Q: What does PBEsol give for an ordered substitutional alloy with Be occupying 1/16 of the Mo sites in molybdenum (Mo) (space group Im-3m, cubic) (charge-neutral Mo15Be cell with Pm-3m symmetry)?
A: The lattice constant a_avg expressed for the parent unit cell is 3.109 angstrom.